Calculated properties

At the transition-state theory on r²SCAN+rVV10 level, a Cu self-adatom on Cu(100) with 25 at.% Sb in the outermost layer (remark: not checked against measurements; the adatom is metastable, as it's lower once it enters or rearranges the surface; the added element's arrangement is assumed) shows a hop frequency per pathway in the easiest direction at 25 °C of 380000 s⁻¹, a hop frequency per pathway in the easiest direction at 100 °C of 9.7e+06 s⁻¹, a hop frequency per pathway in the easiest direction at 250 °C of 3.9e+08 s⁻¹ and a hop frequency per pathway in the easiest direction at 400 °C of 3e+09 s⁻¹. According to transition-state theory on r²SCAN+rVV10 with PBEsol's prefactor, a single Cu adatom on the Ru(0001) surface alloy with 25 at.% Cr in the outermost layer (remark: not checked against measurements; the added element's arrangement is assumed) has a hop frequency per pathway in the easiest direction at 25 °C of 2e+07 s⁻¹, a hop frequency per pathway in the easiest direction at 100 °C of 2.1e+08 s⁻¹, a hop frequency per pathway in the easiest direction at 250 °C of 2.8e+09 s⁻¹ and a hop frequency per pathway in the easiest direction at 400 °C of 1.2e+10 s⁻¹.